Computed values

InGa₅PSb₅ (P3m1)
functional: GGA-PBEsol
remark: without LO-TO splitting
highest optical phonon frequency at Γ: 330 1/cm

CdZn₇S₅Se₃ (P3m1)
functional: GGA-PBEsol
remark: without LO-TO splitting
highest optical phonon frequency at Γ: 338 1/cm

Pt2Cu3 (C2/m)
functional: HSE
remark: without LO-TO splitting
highest optical phonon frequency at Γ: 204 1/cm

thallium calcium rhodium iodide (TlCaRhI₆) (P312)
functional: r²SCAN
remark: without LO-TO splitting
highest optical phonon frequency at Γ: 194 1/cm